Relaxed structures from a DFT study of the reaction O-H* + In(NMe2)3 → O-In(NMe2)2* + HNMe2 (first ligand exchange) on hydroxylated β-Ga2O3(010), with 5.8 terminal OH and 5.8 bridging OH per nm²

They can include metastable forms and reference structures, such as a clean host or a free molecule. Learned potentials proposed many of the starting structures, and made any amorphous part.

A slab (C4Ga48H43InN2O88), relaxed in r2SCAN+rVV10 with the first 64 atoms held:
186
Lattice="11.595 0 0 -2.9132 11.8541 0 0 0 30" pbc="T T F"
H 0.086 2.013 6
H 5.876 2.017 6.003
H 3.481 5.823 6.08
H 9.279 5.826 6.08
H 0.776 6.104 6.14
H 6.575 6.106 6.142
H 3.143 9.469 6.338
H 8.938 9.467 6.337
O 2.661 6.245 6.366
O 8.458 6.245 6.366
O -0.102 5.953 6.536
O 5.697 5.956 6.538
O 8.56 10.249 6.75
O 2.764 10.25 6.752
O -0.211 1.915 6.909
O 5.583 1.913 6.912
H -0.789 7.461 7.334
H 5.008 7.463 7.335
H 4.661 0.448 7.402
H 10.461 0.448 7.402
H -1.98 11.414 7.382
H 3.818 11.414 7.382
H 4.384 3.201 7.571
H 10.173 3.206 7.567
Ga 0.117 4.928 8.009
Ga 5.914 4.929 8.009
Ga 2.827 6.977 7.999
Ga 8.624 6.977 8
O 1.466 0.061 8.066
O 7.262 0.062 8.067
O -1.32 7.886 8.054
O 4.476 7.888 8.054
O 1.3 11.826 8.138
O 7.098 11.827 8.137
O 1.547 3.789 8.156
O 7.344 3.789 8.156
O 4.306 3.982 8.152
O 10.102 3.982 8.155
O 1.374 8.075 8.206
O 7.172 8.075 8.206
Ga 1.709 9.922 8.244
Ga 7.506 9.922 8.244
Ga 1.116 1.959 8.26
Ga 6.912 1.959 8.261
Ga 2.921 4.041 9.534
Ga 8.717 4.042 9.535
Ga 4.236 1.048 9.644
Ga 10.034 1.049 9.644
O 2.686 2.036 9.598
O 8.483 2.036 9.598
O 0.06 5.902 9.586
O 5.857 5.903 9.587
O 2.857 5.961 9.554
O 8.654 5.961 9.554
Ga -0.03 7.827 9.558
Ga 5.768 7.827 9.558
O 0.17 9.834 9.603
O 5.967 9.835 9.604
Ga -1.381 10.825 9.586
Ga 4.416 10.825 9.586
O 2.834 9.941 9.747
O 8.632 9.941 9.747
O 0.026 1.931 9.768
O 5.823 1.93 9.769
O 4.15 3.984 11.05
O 9.946 3.975 11.047
O -1.295 7.878 11.04
O 4.505 7.877 11.045
O 1.544 3.85 11.134
O 7.339 3.848 11.134
Ga -0.037 4.833 11.065
Ga 5.763 4.841 11.071
Ga 2.896 7 11.078
Ga 8.693 7 11.077
O 1.327 8.011 11.135
O 7.128 8.012 11.143
O 4.398 11.817 11.15
O 4.275 0.049 11.19
O 10.075 0.049 11.189
Ga 1.332 1.871 11.22
Ga 7.127 1.872 11.22
Ga 1.545 9.991 11.202
Ga 7.346 9.992 11.214
O -1.4 11.816 11.155
Ga 2.985 4.05 12.566
Ga 8.785 4.039 12.566
O 0.045 5.894 12.566
O 5.852 5.899 12.576
O 2.819 5.969 12.606
O 8.611 5.956 12.596
Ga -0.129 7.807 12.563
Ga 5.672 7.817 12.573
O 0.083 9.799 12.642
O 5.889 9.795 12.648
Ga 4.354 1.069 12.734
Ga 10.156 1.064 12.736
O 0.176 1.926 12.742
O 5.974 1.922 12.744
O 2.778 2.065 12.66
O 8.576 2.055 12.66
O 2.703 9.933 12.73
O 8.505 9.94 12.745
Ga -1.484 10.82 12.711
Ga 4.318 10.802 12.689
O 4.29 4.007 14.004
O 10.094 4.003 14.003
O -1.419 7.84 14.019
O 4.398 7.852 14.038
Ga 0.084 4.895 14.091
Ga 5.887 4.873 14.086
Ga 8.595 6.947 14.146
O 1.229 7.93 14.142
O 1.644 3.92 14.179
O 7.447 3.894 14.172
Ga 2.807 6.978 14.151
O 7.05 7.951 14.182
Ga 1.41 9.955 14.194
Ga 7.256 9.963 14.242
O 4.344 11.812 14.245
O 4.268 0.03 14.255
O 10.059 0.032 14.251
Ga 1.41 1.901 14.262
Ga 7.221 1.885 14.259
O -1.426 11.833 14.259
Ga 3.214 3.999 15.522
Ga 9.019 3.971 15.521
Ga -0.305 7.844 15.528
O 0.016 1.977 15.636
O 5.818 1.977 15.622
O 8.591 2.137 15.65
O 2.783 2.166 15.634
O 5.916 5.929 15.6
O 0.111 5.951 15.618
Ga 5.52 7.841 15.551
O 0.048 9.689 15.584
O 5.847 9.714 15.597
O 2.875 5.908 15.694
O 8.66 5.87 15.679
O 2.721 9.801 15.655
O 8.542 9.924 15.749
Ga 4.341 10.722 15.729
Ga 4.212 1.031 15.815
Ga 10.024 0.986 15.848
Ga -1.394 10.802 15.805
H 5.782 2.737 16.23
H -0.056 2.761 16.213
H -0.345 5.464 16.345
H 5.457 5.468 16.338
H 3.371 6.393 16.404
H 9.184 6.379 16.364
H 2.2 10.073 16.433
H 8.023 10.455 16.433
O 4.52 4.036 16.886
O 10.342 4.044 16.872
O -1.366 7.526 17.019
O 4.497 7.605 17.049
O 7.373 11.754 17.249
O 4.473 0.045 17.31
H -1.769 8.311 17.403
O -1.195 11.559 17.427
O 4.272 11.55 17.358
H 3.354 11.779 17.614
H 0.89 0.133 17.683
H 7.486 8.716 17.688
H 0.692 11.73 17.719
H 4.207 3.996 17.793
H 10.03 3.974 17.778
H 4.776 8.227 17.766
H 6.889 7.354 18.647
C 7.102 8.433 18.672
In 5.983 11.242 18.672
H 8.415 2.661 18.858
N 5.881 9.173 18.97
H 10.092 2.124 19.135
H 7.907 8.586 19.409
C 9.103 2.199 19.597
H 6.568 1.362 20.012
N 8.668 0.9 20.062
H 5.126 7.69 20.255
C 5.348 8.766 20.265
H 9.18 2.901 20.441
H 4.412 9.29 20.474
C 7.362 0.989 20.686
H 7.047 0.013 21.063
H 6.036 8.947 21.106
H 7.396 1.675 21.545
